Q: What does DFT-r2SCAN give for Mg3Pd4 in #148?
A: The DOS at the Fermi level is 0.38 per eV per atom.

Q: What does DFT-r2SCAN give for VWFe in #129?
A: The 3d orbital population per V atom (occupied states) is 3.9, the V 3d-band center vs. E_F (occupied states) is -1.94 eV, the 5d orbital population per W atom (occupied states) is 5.0, the W 5d-band center vs. E_F (occupied states) is -2.71 eV, the 3d orbital population per Fe atom (occupied states) is 6.7 and the Fe 3d-band center vs. E_F (occupied states) is -2.63 eV.

Task: estimate the DFT-r2SCAN result for V4Co2N in Fd-3m.
Answer: spontaneous magnetization 0.50 T and spin polarisation P(E_F) -48 %

Task: estimate the r2SCAN+rVV10 shifted to the HSE06 gap result for Tl2SeBr2Cl4 in I4/mmm.
Answer: refractive index perpendicular to the c axis at 589 nm 2.54 and refractive index along the c axis at 589 nm 2.81